DFT results

| compound | space group | case | method | remark | result |
|---|---|---|---|---|---|
| the reaction CH3CH(CH)NC(CH3)NCH(CH)CH3* + O* → CH3CH(C)NC(CH3)NCH(CH)CH3* + OH* on Co(0001) | - | - | harmonic transition-state theory on r2SCAN+rVV10//rev-vdW-DF2 | the same calculation in rev-vdW-DF2 missed its lab check on barriers; its magnetic state may differ from rev-vdW-DF2's | 200 °C forward rate constant per site at unit coverages, log10(k/s⁻¹) -2.9; 300 °C forward rate constant per site at unit coverages, log10(k/s⁻¹) 0.0; 400 °C forward rate constant per site at unit coverages, log10(k/s⁻¹) 2.0; log10(k_rev/s⁻¹) at 300 °C, per site at unit coverages 5.1 |
| amorphous multicomponent oxide with In, Ga and Zn cations in a mole ratio of 3:2:1 | - | O atom (bonded to 4 In; 3.59 Å from the defect) at interstitial H (charge -1; as a hydroxyl; nearest metals Ga at 2.4 Å, In at 2.8 Å, In at 2.9 Å, In at 3.1 Å and Ga at 3.1 Å) | r2SCAN | not checked against measurements; a learned potential made the glass; metals trap two of the electrons, and in HSE06 such forms are almost never as stable as charge +1; includes a lasting rearrangement of the glass; without the cell's charged background, about 0.2 eV higher per unit of positive charge; with the core hole its sign may differ | initial-state oxygen 1s core-electron binding energy minus its mean value in the film without defects 0.32 eV; initial-state O 1s core-level shift (CLS) from the same atom's binding energy in the pristine structure -0.21 eV |
| vanadium nitride V2N | P-31m, no. 162 | Ru replacing N (Ru(N)), most stable of the symmetry-inequivalent sites | r2SCAN | - | q_Bader(Ru) -1.57 e; Ru magnetic moment 0.0 μ_B; relaxation volume ΔV_rel 13.8 Å^3; closest Ru-V contact 2.16 Å |
| gaseous MoMe5⁻ | - | anion of: pentamethylmolybdenum | ωB97M-V//ωB97X-D3(BJ) | - | ground-state multiplicity 3 |
| bare Cu(111) | - | ordered monolayer of the alcohol C18H38O (R-OH → RO* + ½ H2, R = octadecyl), 3.64 molecules per nm², 1 per cell | rev-vdW-DF2 | - | number of gauche defects in the tails 0 per cell; average number of molecule–surface bonds 3 per molecule; bond length ⟨r(O_mol–Cu_surf)⟩ 2.04 Å |
| neutral Na atom interacting with a neutral P atom in vacuum | - | most stable electronic state found within the spin-unrestricted approach | scalar-relativistic MP2 | unlike r2SCAN's | difference between the numbers of majority- and minority-spin electrons at 0.15 Å 0.00; difference between the numbers of majority- and minority-spin electrons at 1.6 Å 0.00 |
| gaseous InH2(OH2) | - | name: aquadihydridoindium | B2GP-PLYP-D3(BJ)//ωB97X-D3(BJ) | not checked against measurements | ionization energy without geometry relaxation 6.95 eV; ionization energy (adiabatic) 5.72 eV; electron affinity at the fixed neutral geometry 0.44 eV; adiabatic EA with the anion optimized to a complex of weakly interacting fragments 1.50 eV; VDE of the anion (dissociated into weakly bound fragments) 2.22 eV |
| HfO2 (Pca2₁) doped with Si at 6.25% of the cation sublattice | - | (111) thin film, 0% epitaxial strain, one Hf30Si2O64 SQS supercell, lowest unconstrained path found for ferroelectric switching of 32 f.u. | HSE06 on r2SCAN+rVV10 geometries | not checked against measurements | ferroelectric switching barrier 15.7 meV per formula unit |